Formula; Symmetry; Case; Functional; Remark; Result
D022 VPt3; I4/mmm; -; HSE06; without LO-TO splitting; highest-frequency Γ mode without LO–TO splitting 214 1/cm
Mg₂SnPbPAs₃; P1; -; PBEsol; -; atomic volume 27.5 A^3/atom
Hg₄ZnSSe₄; R3m; using the Cd₄ZnSSe₄ cell parameters; r²SCAN; without LO-TO splitting; highest-frequency Γ mode without LO–TO splitting 265 1/cm
AgHg2GaSe2S2; Fmm2; -; LDA; -; bulk elastic modulus 66 GPa